| crystal | functional | remark | result |
|---|---|---|---|
| a single Co adatom on one layer of pseudomorphic Ru on Mo(110) | RPBE | not checked against measurements; the adatom is partly embedded, or the surface buckles under it; probably depends on the cell's size; the added element's arrangement is assumed | hopping diffusion barrier in the easiest direction 0.443 eV; barrier for exchange with a surface atom 0.561 eV |
| isolated Pt_ad on W(110) (biaxial tension, ε = 3%) | RPBE | not checked against measurements | hopping diffusion barrier in the easiest direction 0.504 eV |